Computed values

Within DFT (r2SCAN), CaLa2Au in Cmcm is found to have a reflectivity for light of wavelength 450 nm of 53 %, a reflectivity for light of wavelength 550 nm of 65 %, a reflectivity for light of wavelength 633 nm of 65 % and a reflectivity for light of wavelength 650 nm of 64 %.